First-principles data

At the r2SCAN meta-GGA level, the N-Cu pair (N_O–Cu_i) in alpha-quartz SiO2 (in the q = 0 charge state) shows an O Bader charge (mean of 2 atoms, 3.4 Å from defect centre) of -1.63 e and a Si Bader charge (mean of 2 atoms, 3.6 Å from defect centre) of 3.25 e.